Calculated properties

Q: What does PBEsol+DMFT give for AlFeOsTi [F-43m, #216]?
A: The largest lasting magnetic moment of any d shell in the paramagnetic regime is 0.616 Bohr magnetons, the instantaneous d-shell moment (maximum over sites) is 1.827 Bohr magnetons and the quasiparticle mass enhancement factor m*/mb is 1.485.

Q: What does MACE-MPA-0 (machine-learned potential) give for Fe15Pd [Pm-3m, #221]?
A: The lowest optical phonon frequency at Γ (imaginary shown as negative) is 142.1 cm⁻¹.